Calculated properties

SnTl2O3 [No. 62] by r²SCANh -> clamped-ion dielectric permittivity ε(∞) 6.12, lowest zone-centre optical mode frequency 24 cm-1, highest Γ-point phonon frequency including LO–TO splitting 596 cm-1
Rb2Te5 [C2/m] by HSEsol -> clamped-ion dielectric permittivity ε(∞) 10.60, lowest zone-centre optical mode frequency 48 cm-1, highest Γ-point phonon frequency including LO–TO splitting 176 cm-1
wurtz-stannite ZnCu2SiS4 by r²SCANh -> clamped-ion dielectric permittivity ε(∞) 6.14, lowest zone-centre optical mode frequency 66 cm-1, highest Γ-point phonon frequency including LO–TO splitting 553 cm-1
Li5Fe5Cr2O12 [C2] by HSE06, on the structure from r²SCAN+U -> clamped-ion dielectric permittivity ε(∞) 5.13
Hf3Ba2O8 [No. 12] by PBE0 -> clamped-ion dielectric permittivity ε(∞) 3.43, lowest zone-centre optical mode frequency 87 cm-1, highest Γ-point phonon frequency including LO–TO splitting 669 cm-1
VAlO4 [No. 2] by DFT (r2SCAN) -> clamped-ion dielectric permittivity ε(∞) 3.61, lowest optic-mode frequency ω_opt,min 100 cm-1, highest Γ-point phonon frequency including LO–TO splitting 1084 cm-1
MgGa2SiN4 [I-42m] by DFT (r2SCAN) -> clamped-ion dielectric permittivity ε(∞) 4.77
Ga2GeSe [I-42d] by HSEsol -> clamped-ion dielectric permittivity ε(∞) 11.44, lowest zone-centre optical mode frequency 69 cm-1, highest Γ-point phonon frequency including LO–TO splitting 310 cm-1